Simulation summary

Hg5In2S8 (space group #119) by r2SCAN+rVV10 → theoretical E_gap 0.76 eV